Crystal	Symmetry	Method	Result
C<sub>15</sub>H<sub>13</sub>NO<sub>3</sub>	P-1	r2SCAN+rVV10	average C Bader charge 0.28 e; average H Bader charge 0.06 e; average O Bader charge -1.19 e; average N Bader charge -1.35 e
BaNi<sub>2</sub>P<sub>3</sub>	Cmcm	r2SCAN meta-GGA	average Ba Bader charge 1.41 e; average Ni Bader charge 0.09 e; average P Bader charge -0.53 e
TiCrP	Pnma	r2SCAN meta-GGA	average Ti Bader charge 1.33 e; average Cr Bader charge 0.46 e; average P Bader charge -1.79 e
Ni(SO<sub>4</sub>)<sub>2</sub>	R3	r2SCAN+U	average Ni Bader charge 1.53 e; average S Bader charge 4.11 e; average O Bader charge -1.22 e
Ti5FeNi4	P4/mmm	r2SCAN meta-GGA	average Ti Bader charge 1.29 e; average Fe Bader charge -1.25 e; average Ni Bader charge -1.30 e
NiCoO<sub>3</sub>	P-1	r2SCAN+U	average Ni Bader charge 1.38 e; average Co Bader charge 1.67 e; average O Bader charge -1.02 e
Tl3La2AcS6	C2/m	r2SCAN+rVV10	average Tl Bader charge 0.59 e; average La Bader charge 1.91 e; average Ac Bader charge 2.05 e; average S Bader charge -1.27 e
Ba2Cu2FeF12	P-1	r2SCAN+U	average Ba Bader charge 1.77 e; average Cu Bader charge 1.60 e; average Fe Bader charge 2.15 e; average F Bader charge -0.74 e